DFT results

## diamond cubic Si in Fd-3m, Sb on Si's site next to interstitial Si, charge 0, spin 1/2, about Cs symmetry, nucleus: Sb with 2 Si at 2.45 to 2.47 Å, part of the defect and with the most spin
r2SCAN on HSE06 geometries results
quadrupole coupling eQVzz/h of ¹²¹Sb: -290 MHz
net spin on the atom (in its Voronoi cell): 0.402 electrons

## α-Al2O3 in R-3c, Sb on Al's site, charge -3, spin 1/2, about C1 symmetry, nucleus: Sb with 3 O at 2.12 to 2.34 Å, part of the defect and with the most spin
DD-PBE0 on HSE06 geometries results
remark: this charge is never the stable one
quadrupole coupling eQVzz/h of ¹²¹Sb: 1271 MHz
net spin on the atom (in its Voronoi cell): 0.417 electrons